First-principles data

[DFT (r2SCAN)] Sc at the Mo(110)/Ru(0001) coincidence interface, solute coverage 1 atom per 1.05 nm², 15:16 coincidence cell, 24.7° rotation, Ru strained 3% and 0.9% (remark: not checked against measurements; an idealized interface, with no sites tried inside the Ru): free-surface segregation energy from a substitutional site in bulk Mo (negative if bound) (solute on the Mo fracture surface) = -1.11 eV